First-principles data

Task: estimate the r2SCAN meta-GGA result for a (103)-oriented surface of tetragonal TiBe₄ [I4/mmm, tetragonal].
Answer: work function Φ 4.6 eV

Task: estimate the r2SCAN+rVV10 result for orthorhombic Sr₅GeSb₂ [Pnma, orthorhombic].
Answer: volume per atom 36 Å³/atom

Task: estimate the the study of doping limits (r2SCAN+rVV10, against HSE06's band edges) result for orthorhombic HgGaSbTe [Pmn2₁, orthorhombic].
Answer: p-type dopability limit above the valence band edge -0.01 eV

Q: What does r2SCANh give for Hg15Cd17O32 [C2/m] (no spin)?
A: The theoretical VBM–CBM gap is 1.8 eV.

Task: estimate the r2SCAN meta-GGA result for the neutral Vac_{Mg} defect in orthorhombic ordered Mg₀.₈Hg₀.₂S [Cmc2₁, orthorhombic].
Answer: vacancy-induced change in total magnetic moment 0.00 Bohr magnetons

Q: What does r2SCAN meta-GGA give for monoclinic Zr₆Co₂N [C2/m, monoclinic]?
A: The incompressibility is 123 GPa.

Task: estimate the r2SCAN meta-GGA result for tetragonal Mn₇GaN₂ [P4/mmm, tetragonal].
Answer: modulus of rigidity (G) 79 GPa and Young's modulus 194 GPa

Q: What does r2SCAN meta-GGA give for FeCo4Ni8 [I4/m]?
A: The modulus of rigidity (G) is 106 GPa and the Young's modulus is 273 GPa.

Task: estimate the r2SCAN meta-GGA result for Ni5CuSi3 [P63/mcm].
Answer: theoretical VBM–CBM gap 0.0 eV

Q: What does r2SCAN+rVV10 give for orthorhombic Sc₃CO₂ [Immm, orthorhombic]?
A: The heat of formation is -2.6 eV atom⁻¹.

Q: What does r2SCAN, against HSE06's band edges give for the Cuᵢ defect in trigonal Sc₂In₄O₉ [P3̄c1, trigonal]?
A: The min(ET − EV, EC − ET) for the deepest defect level is 1.71 eV.

Q: What does r2SCAN meta-GGA give for a (110)-oriented surface of tetragonal Tb₂MgGe₂ [P4/mbm, tetragonal]?
A: The work function Φ is 3.4 eV.